Computed values

Crystal, System, Functional, Remark, "Log10 of the rate of crossing the barrier in s⁻¹ (from the gas at 1 Torr, per free site, 25 °C)", "Log10 of the rate of crossing the barrier in s⁻¹ (from the gas at 1 Torr, per free site, 250 °C)", "Log10 of the rate of crossing the barrier in s⁻¹ (from the gas at 1 Torr, per free site, 600 °C)", "Log10 of the rate constant of crossing the barrier in s⁻¹ (from the adsorbed state, 25 °C)", "Log10 of the rate constant of crossing the barrier in s⁻¹ (from the adsorbed state, 250 °C)"
adsorbate-free α-quartz SiO2(0001) terminated by siloxane bridges, "etch step (*O)2SiF2 + HF(g) → (*O)SiF3 + *OH (HF breaking the Si-O back bond; once the site has reacted with 2 HF), cell area 1.44 nm²", transition-state theory on HSE06-D3(BJ)//r2SCAN+rVV10, r2SCAN+rVV10 missed its lab check on barriers, -9.6, -4.8, -2.1, -3.6, 2.5